Calculated properties

Q: What does r2SCAN+rVV10 give for 1L-Al₂Te₃ (α-In₂Se₃ type) (single-domain polarization reversal in a frozen cell, starting from fourfold metal below, sixfold above, reaction coordinate s = path length in all-atom coordinates) (remark: not checked against measurements)?
A: The energy relative to the start at s = 0.28 Å is 5.9 meV per 5-atom cell, the energy relative to the start at s = 0.56 Å is 20.9 meV per 5-atom cell, the energy relative to the start at s = 0.84 Å is 41.9 meV per 5-atom cell, the energy relative to the start at s = 1.14 Å is 64.8 meV per 5-atom cell, the energy relative to the start at s = 1.44 Å is 88.7 meV per 5-atom cell and the energy relative to the start at s = 1.75 Å is 109.5 meV per 5-atom cell.